At the r²SCAN+rVV10 level, the (10-1) facet of gallium sulfide GaS2 (space group P-1) (top layer S, then Ga, from the bulk band edges) shows an EA of 4.57 eV.
Measurements on ZnTe (F-43m) find a defect level above the valence band of 150 meV (for Cu, acceptor) and a defect level above the valence band of 148 meV (for Cu, acceptor). According to r²SCAN+rVV10 with HSE06 band edges, Zn-site Cu in sphalerite ZnTe has an acceptor ionization energy (−1/0) of 0.24 eV and a (−1/0) defect level below the bottom of the conduction band of 2.08 eV.